[hybrid DFT (HSE06)] Zn substituting for Al near the a-Al₂O₃/a-InGaZn₄O₇ interface, at a depth of 5.1 Å in amorphous Al₂O₃ from interface 2, 5-fold coordinated by O (remark: one site in one model; this method missed its lab check): isotropic HFCC (17O) of the atom with the largest spin population, charge state 0 = -121.3 MHz
[hybrid DFT (HSE06)] O_i near the amorphous-Al₂O₃/β-Ga₂O₃(2̄01) heterointerface, in amorphous Al₂O₃, 3.1 Å away from interface 1, relaxed coordination 2 × Al + 1 × O in charge state +2 and 3 × Al in charge state -2 (remark: one site in one model; its depth differs with its charge; this method missed its lab check): isotropic HFCC (17O) of the atom with the largest spin population, charge state -1 = -44.8 MHz
[hybrid DFT (HSE06)] interstitial O near the interface of amorphous HfO2 on amorphous InGa3Zn2O8, 0.0 Å into the amorphous HfO2 from interface 2, bonded to 2 O at charge +2, bonded to 2 Hf + 1 In + 1 Zn at charge -2 (remark: one site in one model; its depth differs with its charge; this method missed its lab check): isotropic HFCC (17O) of the atom with the largest spin population, charge state +1 = -54.7 MHz
[hybrid DFT (HSE06)] O_i near the a-HfO₂/a-InGaZn₄O₇ interface, interface 2, 5.1 Å inside the a-InGaZn₄O₇, the 0 charge state binding to 2 Ga and 2 Zn, the -2 state to 2 Ga and 2 Zn (remark: one site in one model; the defect moves or rebonds away from this site; this method missed its lab check): isotropic HFCC (17O) of the atom with the largest spin population, charge state -1 = -67.2 MHz
[hybrid DFT (HSE06)] Al at the Si site near the SiO₂-on-Al₀.₂₅Ga₀.₇₅N polar-face interfaces, depth 5.7 Å in a-SiO₂ from interface 2 with the N face (0001̄) of Al₀.₂₅Ga₀.₇₅N, site with 4 O neighbours (remark: one site in one model; this method missed its lab check): isotropic HFCC (17O) of the atom with the largest spin population, charge state +2 = -52.1 MHz
[hybrid DFT (HSE06)] Cl_i near the a-Al₂O₃/a-InGaZnO₄ interface, interface 1, 0.9 Å inside the a-InGaZnO₄, the +1 charge state binding to 1 Ga and 1 Zn, the -1 state to 1 Ga and 1 Zn (remark: one site in one model; the defect moves or rebonds away from this site; this method missed its lab check): isotropic HFCC (17O) of the atom with the largest spin population, charge state 0 = -58.8 MHz
[hybrid DFT (HSE06)] interstitial O near the interface of amorphous HfO2 on amorphous In2O3, 6.9 Å into the amorphous In2O3 from interface 1, bonded to 2 O at charge +2, bonded to 4 In at charge -2 (remark: one site in one model; its depth differs with its charge; this method missed its lab check): isotropic HFCC (17O) of the atom with the largest spin population, charge state -1 = -39.9 MHz
[hybrid DFT (HSE06)] In substituting for Si near the a-SiO₂/a-InGaZnO₄ interface, at a depth of 5.8 Å in amorphous SiO₂ from interface 2, 4-fold coordinated by O (remark: one site in one model; this method missed its lab check): isotropic HFCC (17O) of the atom with the largest spin population, charge state +2 = -51.5 MHz
[hybrid DFT (HSE06)] Zr_Si defect near the orthorhombic Hf₀.₅Zr₀.₅O₂(100)/amorphous SiO₂ interface, at a depth of 1.1 Å in amorphous SiO₂ from interface 1, 4-fold coordinated by O (remark: one site in one model; this method missed its lab check): isotropic HFCC (17O) of the atom with the largest spin population, charge state +1 = -47.3 MHz
[hybrid DFT (HSE06)] La substituting for Al near the a-Al₂O₃/a-InGa₃Zn₂O₈ interface, at a depth of 0.4 Å in amorphous InGa₃Zn₂O₈ from interface 1, 5-fold coordinated by O (remark: one site in one model; this method missed its lab check): isotropic HFCC (17O) of the atom with the largest spin population, charge state +1 = -82.6 MHz